Calculated properties

SnIn2MgO6 in R3, temperature: 300, bands: hse06, carriers: electrons, doping: 19
functional: AMSET (r2SCAN's bands fitted to HSE06's, with spin-orbit coupling)
Seebeck coefficient calculated with AMSET at room temperature and an electron concentration of 10¹⁹ cm⁻³: -116 μV/K
peak n-type thermoelectric power factor S²σ at room temperature from AMSET: 3.7 μW/(cm K²)
peak n-type thermoelectric power factor S²σ at room temperature along the most favorable axis, from AMSET: 3.8 μW/(cm K²)
ratio of the maximum n-type power factor along the best axis to the worst-axis power factor at the same carrier concentration (AMSET, 300 K): 1.1
peak dimensionless figure of merit for electron carriers at room temperature with an assumed phonon thermal conductivity κph: 0.10

ScMgTe2 in Pmma
functional: r2SCAN
rms electron velocity at the Fermi level: 4.35 10⁵ m/s
plasma frequency ωp along a: 3.25 eV
plasma frequency along the b axis: 2.38 eV
plasma frequency along the c axis: 2.58 eV

HgAl2Se2 in R-3m
functional: r2SCAN+rVV10
E_f: -0.59 eV per atom

MgNa6Br8 in Fm-3m
functional: a fit to the RPA's screening (on r2SCAN's bands)
screening parameter: 1.17 Å⁻¹